Relaxed structures from a DFT study of the reaction InCH3(g) → InCH3* (adsorption of a growth species) on clean AlSb(110)

They can include metastable forms and reference structures, such as a clean host or a free molecule. Learned potentials proposed many of the starting structures, and made any amorphous part.

A slab (Al30CH15InSb30), relaxed in r2SCAN+rVV10 with the first 24 atoms held:
77
Lattice="13.0637 0 0 0 12.3166 0 0 0 27.5" pbc="T T F"
H 2.177 3.626 6
H 6.532 3.626 6
H 10.886 3.626 6
H 2.177 9.784 6
H 6.532 9.784 6
H 10.886 9.784 6
H 0 0.912 6.114
H 4.355 0.912 6.114
H 8.709 0.912 6.114
H 0 7.071 6.114
H 4.355 7.071 6.114
H 8.709 7.071 6.114
Al 0 0 7.404
Al 4.355 0 7.404
Al 8.709 0 7.404
Sb 2.177 4.619 7.404
Sb 6.532 4.619 7.404
Sb 10.886 4.619 7.404
Al 0 6.158 7.404
Al 4.355 6.158 7.404
Al 8.709 6.158 7.404
Sb 2.177 10.777 7.404
Sb 6.532 10.777 7.404
Sb 10.886 10.777 7.404
Al 2.167 3 9.55
Al 6.542 3 9.55
Al 2.176 9.155 9.541
Al 6.533 9.155 9.54
Sb 4.354 1.477 9.597
Sb 8.717 1.464 9.608
Sb 13.056 1.464 9.608
Al 10.886 3.008 9.553
Sb 4.354 7.619 9.592
Sb 8.715 7.617 9.615
Sb 13.057 7.617 9.615
Al 10.886 9.168 9.557
Al 4.354 6.02 11.696
Sb 2.176 10.711 11.726
Sb 6.532 10.711 11.726
Sb 2.162 4.5 11.766
Sb 6.546 4.5 11.766
Sb 10.887 4.482 11.791
Al 8.718 6.054 11.761
Al 13.055 6.055 11.761
Sb 10.886 10.699 11.771
Al 0.001 12.253 11.773
Al 4.354 12.266 11.756
Al 8.707 12.252 11.774
Sb 4.354 7.581 13.801
Sb 4.354 1.555 13.919
Sb 0.004 7.636 13.92
Sb 8.704 7.635 13.92
Al 2.217 9.145 13.896
Al 6.492 9.145 13.896
Sb 0.041 1.469 13.982
Sb 8.668 1.469 13.982
Al 10.885 9.171 13.988
Al 10.886 2.993 14.063
Al 2.18 3.123 14.096
Al 6.528 3.122 14.095
Al 4.354 11.815 15.53
Al 0.019 5.612 15.62
Al 8.69 5.611 15.619
Al 8.73 11.709 15.616
Al 13.043 11.71 15.616
Al 4.355 6.116 16.011
Sb 2.24 10.435 16.276
Sb 6.467 10.436 16.276
Sb 10.886 4.348 16.369
Sb 2.236 4.466 16.408
Sb 6.473 4.464 16.408
Sb 10.886 10.405 16.394
In 4.358 8.28 17.681
H 4.328 10.411 19.417
C 4.362 9.336 19.578
H 5.269 9.08 20.126
H 3.491 9.03 20.159

A slab (Al30CH15InSb30), relaxed in r2SCAN+rVV10 with the first 24 atoms held:
77
Lattice="13.0637 0 0 0 12.3166 0 0 0 27.5" pbc="T T F"
H 2.177 3.626 6
H 6.532 3.626 6
H 10.886 3.626 6
H 2.177 9.784 6
H 6.532 9.784 6
H 10.886 9.784 6
H 0 0.912 6.114
H 4.355 0.912 6.114
H 8.709 0.912 6.114
H 0 7.071 6.114
H 4.355 7.071 6.114
H 8.709 7.071 6.114
Al 0 0 7.404
Al 4.355 0 7.404
Al 8.709 0 7.404
Sb 2.177 4.619 7.404
Sb 6.532 4.619 7.404
Sb 10.886 4.619 7.404
Al 0 6.158 7.404
Al 4.355 6.158 7.404
Al 8.709 6.158 7.404
Sb 2.177 10.777 7.404
Sb 6.532 10.777 7.404
Sb 10.886 10.777 7.404
Al 2.187 3 9.549
Al 2.178 9.155 9.541
Al 10.885 9.155 9.541
Sb -0.001 1.478 9.597
Sb 4.362 1.464 9.608
Sb 8.701 1.464 9.608
Al 6.532 3.007 9.552
Al 10.875 3.001 9.55
Sb -0.001 7.619 9.592
Sb 4.36 7.617 9.615
Sb 8.703 7.618 9.615
Al 6.531 9.168 9.557
Al 0 6.019 11.696
Sb 2.177 10.712 11.726
Sb 10.885 10.712 11.726
Sb 2.192 4.499 11.765
Sb 6.531 4.482 11.791
Sb 10.871 4.5 11.767
Al 4.363 6.054 11.76
Al 8.699 6.054 11.76
Sb 6.531 10.699 11.771
Al -0.001 12.267 11.757
Al 4.353 12.253 11.773
Al 8.71 12.253 11.774
Sb 0 7.583 13.8
Sb 0 1.556 13.919
Sb 4.351 7.635 13.919
Sb 8.713 7.634 13.92
Al 2.139 9.145 13.894
Al 10.925 9.145 13.894
Sb 4.314 1.469 13.983
Sb 8.75 1.469 13.983
Al 6.532 9.171 13.988
Al 6.532 2.993 14.063
Al 2.175 3.123 14.096
Al 10.889 3.123 14.097
Al 0 11.814 15.528
Al 4.336 5.612 15.619
Al 8.727 5.612 15.62
Al 4.373 11.709 15.616
Al 8.689 11.709 15.617
Al 0 6.116 16.008
Sb 2.112 10.434 16.275
Sb 10.952 10.434 16.274
Sb 6.531 4.347 16.37
Sb 2.119 4.467 16.408
Sb 10.945 4.466 16.409
Sb 6.531 10.405 16.394
In 13.062 8.269 17.694
C 13.057 9.266 19.626
H 0.865 9.912 19.716
H 12.152 9.862 19.736
H 0.023 8.508 20.41

A slab (Al30CH15InSb30), relaxed in r2SCAN+rVV10 with the first 24 atoms held:
77
Lattice="13.0637 0 0 0 12.3166 0 0 0 27.5" pbc="T T F"
H 2.177 3.626 6
H 6.532 3.626 6
H 10.886 3.626 6
H 2.177 9.784 6
H 6.532 9.784 6
H 10.886 9.784 6
H 0 0.912 6.114
H 4.355 0.912 6.114
H 8.709 0.912 6.114
H 0 7.071 6.114
H 4.355 7.071 6.114
H 8.709 7.071 6.114
Al 0 0 7.404
Al 4.355 0 7.404
Al 8.709 0 7.404
Sb 2.177 4.619 7.404
Sb 6.532 4.619 7.404
Sb 10.886 4.619 7.404
Al 0 6.158 7.404
Al 4.355 6.158 7.404
Al 8.709 6.158 7.404
Sb 2.177 10.777 7.404
Sb 6.532 10.777 7.404
Sb 10.886 10.777 7.404
Al 6.521 3 9.55
Al 10.897 3 9.55
Al 6.531 9.155 9.541
Al 10.887 9.155 9.541
Sb 0.007 1.463 9.608
Sb 4.347 1.464 9.608
Sb 8.709 1.477 9.598
Al 2.177 3.007 9.553
Sb 0.006 7.617 9.615
Sb 4.348 7.617 9.615
Sb 8.709 7.619 9.591
Al 2.177 9.168 9.557
Al 8.709 6.019 11.695
Sb 6.531 10.711 11.727
Sb 10.887 10.711 11.727
Sb 2.177 4.481 11.791
Sb 6.517 4.499 11.766
Sb 10.901 4.499 11.766
Al 0.009 6.054 11.761
Al 4.345 6.054 11.761
Sb 2.177 10.699 11.77
Al 4.356 12.252 11.774
Al 8.709 12.266 11.757
Al 13.062 12.253 11.774
Sb 8.709 7.582 13.8
Sb 8.709 1.555 13.919
Sb 4.359 7.635 13.92
Sb 13.059 7.635 13.92
Al 6.572 9.144 13.896
Al 10.847 9.144 13.897
Sb 4.396 1.468 13.983
Sb 13.022 1.468 13.983
Al 2.177 9.171 13.987
Al 2.177 2.992 14.063
Al 6.535 3.122 14.096
Al 10.883 3.123 14.096
Al 8.71 11.815 15.531
Al 4.373 5.611 15.619
Al 13.044 5.612 15.619
Al 0.018 11.709 15.618
Al 4.335 11.708 15.618
Al 8.708 6.118 16.009
Sb 6.599 10.434 16.276
Sb 10.82 10.434 16.277
Sb 2.177 4.346 16.369
Sb 6.59 4.465 16.407
Sb 10.826 4.467 16.408
Sb 2.177 10.404 16.394
In 8.704 8.268 17.696
C 8.704 9.245 19.638
H 7.827 9.883 19.739
H 9.604 9.847 19.756
H 8.681 8.475 20.41
